DFT results

With GGA-PBE, we obtain for Al3InP4 (Amm2) (Imm2 ordering) an energy relative to the P-43m order of 6.565 meV/atom.

Calculations on GaB3P4 (Amm2) (Ima2 ordering) with GGA-PBEsol yield an energy relative to the P-43m order of 9.230 meV/atom.

With PET-MAD-S 1.6 (machine-learned potential), we obtain for ZnCd3S4 (Amm2) (Imm2 ordering) an energy relative to the P-43m order of 11.07 meV/atom.

Calculations on Zn3HgTe4 (Amm2) (Imm2 order) with PBE+D4 (remark: doubtful: it includes the strain energy of another functional's geometry) yield an energy relative to the P-43m order of 4.570 meV/atom.